First-principles data

formula & symmetry & case & functional & cell volume per atom [Å³ per atom] \\
\hline
Ni4SiGe3 & Pm & +3% biaxial strain in the (010) plane & MACE-MPA-0 (machine-learned potential) & 13.4 \\